tetragonal Ti2NbZn [I4/mmm], neutral interstitial N atom, 36-atom simulation cell, with respect to the elemental phases
functional: WC
remark: doubtful: it includes the strain energy of another functional's geometry
energy of formation: -3.4 eV

HfPt9Zn2 [P4/mmm], neutral Pt vacancy (site 4 of 4), 24-atom cell, from the pure elements
functional: PBEsol
energy of formation: 1.9 eV

YNbAsO [P4/nmm], neutral As vacancy, 32-atom cell, from the pure elements
functional: r2SCAN
energy of formation: 3.1 eV

hexagonal Ta3V2N5 [P-6m2], neutral vacant N site (site 3 of 3), 40-atom simulation cell, with respect to the elemental phases
functional: r2SCAN
energy of formation: 4.9 eV

monoclinic Mg3Pb5S7Se [Cm], neutral vacant S site (site 5 of 7), 48-atom simulation cell, with respect to the elemental phases
functional: PET-OMAD-S (machine-learned potential)
energy of formation: 3.1 eV

hexagonal TiNiC [P-62m], neutral vacant Ni site, 27-atom simulation cell, with respect to the elemental phases
functional: r2SCAN
energy of formation: 0.7 eV

tetragonal Ti2Ir2In [P4/mbm], neutral In antisite on the Ti site, 30-atom simulation cell, with respect to the elemental phases
functional: HSE06
remark: doubtful: it includes the strain energy of another functional's geometry
energy of formation: 1.8 eV

Sr4Bi2Sb [I-42d], neutral Sb vacancy, 28-atom cell, from the pure elements
functional: TM
remark: doubtful: it includes the strain energy of another functional's geometry
energy of formation: 1.0 eV

rhombohedral LiFeTi2O6 [R3], neutral vacant O site (site 1 of 2), 40-atom simulation cell, with respect to the elemental phases
functional: r2SCAN
remark: not the ground state
energy of formation: 4.5 eV

monoclinic Cd4SnSe5 [C2/m], neutral Sn antisite on the Se site (site 1 of 3), 30-atom simulation cell, with respect to the elemental phases
functional: PBEsol
energy of formation: 1.7 eV

MgRuCoSi [F-43m], neutral Si-on-Mg antisite, 32-atom cell, from the pure elements
functional: SOGGA
energy of formation: -2.6 eV

Cu2MnGeS4 [Pmn21], neutral Ge-on-Mn antisite, 32-atom cell, from the pure elements
functional: PBEsol
energy of formation: 1.2 eV